Simulation summary

Compound  Symmetry  System  Functional  Formation energy [eV]
LaPdGe2  No. 63  neutral vacant Pd site (Va_Pd), Pd-rich  r²SCAN  1.8
CaMo5O8  No. 14  neutral vacant Mo site (Va_Mo), Mo-rich  r²SCAN  2.7
NaGe2N3  Cmc21  neutral N vacancy, N-rich  r²SCAN  2.1
K3BiSe3  No. 198  neutral vacant Bi site (Va_Bi), Bi-rich  r2SCAN+rVV10  2.7
Sc4TiN5  No. 139  neutral vacant N site (Va_N), N-rich  r²SCAN  3.2
2H delafossite YCuO2  -  neutral vacant O site (Va_O), O-rich  HSE  5.4
NiAgSn2  No. 164  neutral vacant Sn site (Va_Sn), Sn-rich  r2SCAN+rVV10  2.3
gallium orthovanadate (GaVO4)  No. 63  neutral vacant vanadium site (Va_V), V-rich  r2SCAN+U  11.3
thortveitite-type indium pyrosilicate  -  neutral vacant O site (Va_O), O-rich  HSE  5.2
Sc3Ag4Al4  Immm  neutral Al vacancy, Al-rich  r²SCAN  1.8
Na2HgO2  No. 139  neutral vacant O site (Va_O), O-rich  r²SCAN  2.4
Y4Ge2N  I4/mmm  neutral N vacancy, N-rich  r²SCAN  3.8
Mg2ScCr3S8  No. 166  neutral vacant Cr site (Va_Cr), Cr-rich  r²SCAN  6.0
Y2PdZn  Amm2  neutral Zn vacancy, Zn-rich  r²SCAN  1.1
Mg3Hg2Se5  No. 119  neutral vacant Se site (Va_Se), Se-rich  r2SCAN+rVV10  1.6
Bi2Sn3Te6  R-3m  neutral Te vacancy, Te-rich  r2SCAN+rVV10  1.8
hexagonal barium cobaltate  -  neutral vacant O site (Va_O), O-rich  r²SCAN  2.3
TlAgTe  No. 62  neutral vacant Ag site (Va_Ag), Ag-rich  r2SCAN+rVV10  0.3
Ti4AlN2  No. 63  neutral vacant N site (Va_N), N-rich  r²SCAN  4.3
BaPdGe3  I4mm  neutral Ba vacancy, Ba-rich  r2SCAN+rVV10  4.1
magnesium chromite (MgCr2O4)  No. 227  neutral vacant O site (Va_O), O-rich  r2SCAN+U  5.9
BaSrGdBiO6  P-1  neutral Gd vacancy, Gd-rich  r²SCAN  12.4
Pb5HfTi4O15  No. 8  neutral vacant O site (Va_O), O-rich  r2SCAN+U  5.4
Zr2PdGa3  No. 8  neutral vacant Pd site (Va_Pd), Pd-rich  r²SCAN  2.1